DFT results

Compound  Symmetry  System  Theory  Remark  Result
wurtzite AlN  -  O–vacancy defect pair (ON–VAl), charge -1, spin 1/2, about C1 symmetry, nucleus: N with 3 Al at 1.80 Å, 3.45 Å from the atom with the most spin  PBEsol on HSE06 geometries  -  isotropic ¹⁴N hyperfine coupling a 5.44 MHz; axial ¹⁴N hyperfine coupling b (A∥ = a + 2b) 6.17 MHz; quadrupole coupling eQVzz/h of ¹⁴N 0.58 MHz; net spin on the atom (in its Voronoi cell) 0.136 electrons
β-Si3N4  -  Ge dopant on a N site (GeN), charge 0, spin 1/2, on the N site with 3 Si at a mean 1.73 Å, about C3h symmetry, nucleus: N with 3 Si at 1.73 Å, 5.77 Å from the atom with the most spin, mean of 2 alike  HSE06  this charge is never the stable one  isotropic ¹⁴N hyperfine coupling a 0.56 MHz; axial ¹⁴N hyperfine coupling b (A∥ = a + 2b) 0.23 MHz; quadrupole coupling eQVzz/h of ¹⁴N -2.32 MHz; field-gradient asymmetry η 0.00; net spin on the atom (in its Voronoi cell) 0.004 electrons; net p spin on the atom (in its PAW sphere) 0.002 electrons
wurtzite GaN  -  O–vacancy defect pair (ON–VGa), charge +1, spin 3/2, about Cs symmetry, nucleus: N with 4 Ga at 1.94 to 1.96 Å, 2.98 Å from the atom with the most spin, mean of 2 alike  PBEsol on HSE06 geometries  a state with opposed spins is lower; the ground state is unsure  isotropic ¹⁴N hyperfine coupling a 1.31 MHz; axial ¹⁴N hyperfine coupling b (A∥ = a + 2b) 1.11 MHz; quadrupole coupling eQVzz/h of ¹⁴N 0.23 MHz; net spin on the atom (in its Voronoi cell) 0.067 electrons
wurtzite ZnO  P63mc  N in an interstitial position (N_{i}), charge +1, spin 1, about Cs symmetry, nucleus: N with 1 O at 1.25 Å and 2 Zn at 2.07 Å, part of the defect and with the most spin  DD-PBE0 on HSE06 geometries  -  isotropic ¹⁴N hyperfine coupling a 17.8 MHz; axial ¹⁴N hyperfine coupling b (A∥ = a + 2b) -16.9 MHz; quadrupole coupling eQVzz/h of ¹⁴N 1.90 MHz; net spin on the atom (in its Voronoi cell) 1.153 electrons